Compound  Space group  Method  Remark  net magnetization [Bohr magnetons per atom]
La3NdO6  Ia-3  r²SCAN  4f moments left out  0.00